First-principles data

intermediate in the aqueous cleavage of the Si-C bond of Si(OH)3-CH2SiH3 (a cluster model of SiC or SiCO) by HF2⁻, 6 further explicit waters, etchant at 1 mol/L, associative path; at this point: adduct; B3LYP-D4/C-PCM; length of the Si–C bond to the leaving group: 1.879 angstrom; silicon–fluorine distance in the new bond: 1.780 angstrom; ∠(new ligand–central atom–leaving group): 91 degrees